DFT results

When a surface O atom (bonded to Al, and to B of the adsorbate; 0.3 Å above the adsorbate-free surface's top heavy atom) beside the adsorbed product of the step O-H* + BCl3 → O-BCl2* + HCl on hydroxylated α-Al2O3(0001), with 15.3 bridging OH per nm² (coverage 0.73 per nm²) is calculated with r2SCAN+rVV10 (remark: the product may have lower forms), the bond length O-Al is 1.90 Å and the bond length O-B (to the adsorbate) is 1.30 Å.